Computed values

Q: What does r²SCAN+SOC give for MnP-type tungsten phosphide (r2SCAN structure, axes b < a < c)?
A: The ballistic conductance per area (across the (111) plane) is 0.440 ×10¹⁵ S/m².

Task: estimate the DFT-HSE06 result for cubic W2Zr [#227] (r2SCAN structure).
Answer: ballistic conductance per area (across the (001) plane) 0.413 ×10¹⁵ S/m², ballistic conductance per area (across the (110) plane) 0.425 ×10¹⁵ S/m² and ballistic conductance per area (across the (111) plane) 0.426 ×10¹⁵ S/m²

Q: What does LAK give for stage-1 C6Li (remark: not checked against measurements)?
A: The ballistic conductance per area (across the (0001) plane) is 0.310 ×10¹⁵ S/m², the ballistic conductance per area (across the (10-10) plane) is 0.711 ×10¹⁵ S/m², the ballistic conductance per area (across the (11-20) plane) is 0.702 ×10¹⁵ S/m², the ballistic conductance per area (across the (10-11) plane) is 0.541 ×10¹⁵ S/m² and the ballistic conductance per area (mean over all planes) is 0.592 ×10¹⁵ S/m².

Q: What does DFT-r2SCAN give for cubic Ag2InY [#225] (r2SCAN structure)?
A: The ballistic conductance per area (across the (001) plane) is 0.446 ×10¹⁵ S/m², the ballistic conductance per area (across the (110) plane) is 0.446 ×10¹⁵ S/m² and the ballistic conductance per area (across the (111) plane) is 0.476 ×10¹⁵ S/m².

Task: estimate the LAK result for MgCu2 [Fd-3m] (remark: not checked against measurements).
Answer: ballistic conductance per area (across the (001) plane) 0.940 ×10¹⁵ S/m², ballistic conductance per area (across the (110) plane) 0.984 ×10¹⁵ S/m², ballistic conductance per area (across the (111) plane) 0.925 ×10¹⁵ S/m² and ballistic conductance per area (mean over all planes) 0.960 ×10¹⁵ S/m²

Q: What does DFT-HSE06 give for Heusler LuNi2Sn [#225] (r2SCAN structure)?
A: The ballistic conductance per area (across the (001) plane) is 0.528 ×10¹⁵ S/m², the ballistic conductance per area (across the (110) plane) is 0.574 ×10¹⁵ S/m² and the ballistic conductance per area (across the (111) plane) is 0.596 ×10¹⁵ S/m².

Task: estimate the LAK result for rhombohedral Li2Si [#166] (r2SCAN structure).
Answer: ballistic conductance per area (across the (0001) plane) 0.181 ×10¹⁵ S/m², ballistic conductance per area (across the (10-10) plane) 0.388 ×10¹⁵ S/m², ballistic conductance per area (across the (11-20) plane) 0.381 ×10¹⁵ S/m² and ballistic conductance per area (across the (10-11) plane) 0.381 ×10¹⁵ S/m²

Task: estimate the DFT-r2SCAN result for tetragonal titanium beryllide (r2SCAN structure).
Answer: ballistic conductance per area (across the (001) plane) 0.799 ×10¹⁵ S/m², ballistic conductance per area (across the (100) plane) 0.479 ×10¹⁵ S/m², ballistic conductance per area (across the (110) plane) 0.505 ×10¹⁵ S/m², ballistic conductance per area (across the (101) plane) 0.743 ×10¹⁵ S/m² and ballistic conductance per area (across the (111) plane) 0.709 ×10¹⁵ S/m²

Task: estimate the DFT-r2SCAN result for orthorhombic CaIn4Rh [#51] (r2SCAN structure, axes b < c < a).
Answer: ballistic conductance per area (across the (001) plane) 0.214 ×10¹⁵ S/m², ballistic conductance per area (across the (100) plane) 0.208 ×10¹⁵ S/m², ballistic conductance per area (across the (010) plane) 0.318 ×10¹⁵ S/m², ballistic conductance per area (across the (110) plane) 0.300 ×10¹⁵ S/m², ballistic conductance per area (across the (101) plane) 0.223 ×10¹⁵ S/m² and ballistic conductance per area (across the (011) plane) 0.306 ×10¹⁵ S/m²

Task: estimate the RPBE result for orthorhombic NiSi (nickel monosilicide) [#59] (with the a axis shorter than b) (remark: not checked against measurements).
Answer: ballistic conductance per area (across the (001) plane) 0.618 ×10¹⁵ S/m², ballistic conductance per area (across the (100) plane) 0.535 ×10¹⁵ S/m², ballistic conductance per area (across the (010) plane) 0.510 ×10¹⁵ S/m², ballistic conductance per area (across the (110) plane) 0.522 ×10¹⁵ S/m², ballistic conductance per area (across the (101) plane) 0.599 ×10¹⁵ S/m² and ballistic conductance per area (across the (011) plane) 0.575 ×10¹⁵ S/m²

Q: What does r²SCAN+SOC give for orthorhombic HgNa2Pb [#63] (r2SCAN structure, axes c < b < a)?
A: The ballistic conductance per area (across the (001) plane) is 0.111 ×10¹⁵ S/m², the ballistic conductance per area (across the (100) plane) is 0.0373 ×10¹⁵ S/m², the ballistic conductance per area (across the (010) plane) is 0.104 ×10¹⁵ S/m², the ballistic conductance per area (across the (110) plane) is 0.0852 ×10¹⁵ S/m², the ballistic conductance per area (across the (101) plane) is 0.0964 ×10¹⁵ S/m² and the ballistic conductance per area (across the (011) plane) is 0.102 ×10¹⁵ S/m².

Task: estimate the r²SCAN+SOC result for Chevrel-phase Mo3Se4 (r2SCAN structure).
Answer: ballistic conductance per area (across the (0001) plane) 0.0677 ×10¹⁵ S/m², ballistic conductance per area (across the (10-10) plane) 0.0868 ×10¹⁵ S/m², ballistic conductance per area (across the (11-20) plane) 0.0863 ×10¹⁵ S/m² and ballistic conductance per area (across the (10-11) plane) 0.0793 ×10¹⁵ S/m²

Task: estimate the DFT-HSE06 result for orthorhombic CaPdSn2 [#63] (r2SCAN structure, axes a < c < b).
Answer: ballistic conductance per area (across the (111) plane) 0.419 ×10¹⁵ S/m²

Task: estimate the DFT-PBEsol result for In [I4/mmm] (remark: not checked against measurements).
Answer: ballistic conductance per area (across the (001) plane) 1.08 ×10¹⁵ S/m², ballistic conductance per area (across the (100) plane) 0.978 ×10¹⁵ S/m², ballistic conductance per area (across the (110) plane) 1.05 ×10¹⁵ S/m², ballistic conductance per area (across the (101) plane) 1.03 ×10¹⁵ S/m², ballistic conductance per area (across the (111) plane) 1.03 ×10¹⁵ S/m² and ballistic conductance per area (mean over all planes) 1.03 ×10¹⁵ S/m²

Q: What does DFT-PBEsol give for orthorhombic Pt3Sc2Si2 [#55] (r2SCAN structure, axes c < a < b)?
A: The ballistic conductance per area (across the (111) plane) is 0.164 ×10¹⁵ S/m².

Q: What does DFT-HSE06 give for trigonal LiSe2Zr [#164] (r2SCAN structure) (remark: the lattice has imaginary phonons at 295 K in one or more functionals)?
A: The ballistic conductance per area (across the (0001) plane) is 0.171 ×10¹⁵ S/m², the ballistic conductance per area (across the (10-10) plane) is 0.517 ×10¹⁵ S/m², the ballistic conductance per area (across the (11-20) plane) is 0.515 ×10¹⁵ S/m² and the ballistic conductance per area (across the (10-11) plane) is 0.464 ×10¹⁵ S/m².

Task: estimate the DFT-PBEsol result for orthorhombic IrNaO3 [#63] (r2SCAN structure, axes a < c < b).
Answer: ballistic conductance per area (across the (001) plane) 0.445 ×10¹⁵ S/m², ballistic conductance per area (across the (100) plane) 0.663 ×10¹⁵ S/m², ballistic conductance per area (across the (010) plane) 0.0540 ×10¹⁵ S/m², ballistic conductance per area (across the (110) plane) 0.634 ×10¹⁵ S/m², ballistic conductance per area (across the (101) plane) 0.672 ×10¹⁵ S/m² and ballistic conductance per area (across the (011) plane) 0.367 ×10¹⁵ S/m²

Q: What does r²SCAN+SOC give for AuTe2I [Pmma] (r2SCAN structure, axes b < c < a) (remark: without dispersion, so weakly bound layers or chains may lie too far apart; its Fermi surface is small, so slight doping could change this greatly)?
A: The ballistic conductance per area (across the (111) plane) is 0.0529 ×10¹⁵ S/m².

Q: What does DFT-r2SCAN give for Ta2Si [I4/mcm] (remark: not checked against measurements)?
A: The ballistic conductance per area (across the (001) plane) is 0.496 ×10¹⁵ S/m², the ballistic conductance per area (across the (100) plane) is 0.413 ×10¹⁵ S/m², the ballistic conductance per area (across the (110) plane) is 0.417 ×10¹⁵ S/m², the ballistic conductance per area (across the (101) plane) is 0.464 ×10¹⁵ S/m², the ballistic conductance per area (across the (111) plane) is 0.466 ×10¹⁵ S/m² and the ballistic conductance per area (mean over all planes) is 0.452 ×10¹⁵ S/m².

Task: estimate the DFT-HSE06 result for tetragonal AsPd3 [#82] (r2SCAN structure).
Answer: ballistic conductance per area (across the (001) plane) 0.394 ×10¹⁵ S/m², ballistic conductance per area (across the (100) plane) 0.257 ×10¹⁵ S/m², ballistic conductance per area (across the (110) plane) 0.262 ×10¹⁵ S/m², ballistic conductance per area (across the (101) plane) 0.376 ×10¹⁵ S/m² and ballistic conductance per area (across the (111) plane) 0.363 ×10¹⁵ S/m²

Task: estimate the LAK result for cubic Laves phase Ni2Sc (r2SCAN structure).
Answer: ballistic conductance per area (across the (001) plane) 0.568 ×10¹⁵ S/m², ballistic conductance per area (across the (110) plane) 0.586 ×10¹⁵ S/m² and ballistic conductance per area (across the (111) plane) 0.600 ×10¹⁵ S/m²

Task: estimate the LAK result for hexagonal Ga2Mg [#194] (r2SCAN structure).
Answer: ballistic conductance per area (across the (0001) plane) 0.351 ×10¹⁵ S/m², ballistic conductance per area (across the (10-10) plane) 0.449 ×10¹⁵ S/m², ballistic conductance per area (across the (11-20) plane) 0.462 ×10¹⁵ S/m² and ballistic conductance per area (across the (10-11) plane) 0.439 ×10¹⁵ S/m²

Q: What does RPBE give for cubic AlAu2Ti [#225] (remark: not checked against measurements; the lattice has imaginary phonons at 295 K in one or more functionals)?
A: The ballistic conductance per area (across the (001) plane) is 0.542 ×10¹⁵ S/m², the ballistic conductance per area (across the (110) plane) is 0.560 ×10¹⁵ S/m², the ballistic conductance per area (across the (111) plane) is 0.594 ×10¹⁵ S/m² and the ballistic conductance per area (mean over all planes) is 0.567 ×10¹⁵ S/m².

Task: estimate the RPBE result for tetragonal CdPt2Zn [#123] (remark: not checked against measurements).
Answer: ballistic conductance per area (across the (001) plane) 0.713 ×10¹⁵ S/m², ballistic conductance per area (across the (100) plane) 0.618 ×10¹⁵ S/m², ballistic conductance per area (across the (110) plane) 0.557 ×10¹⁵ S/m², ballistic conductance per area (across the (101) plane) 0.603 ×10¹⁵ S/m², ballistic conductance per area (across the (111) plane) 0.577 ×10¹⁵ S/m² and ballistic conductance per area (mean over all planes) 0.620 ×10¹⁵ S/m²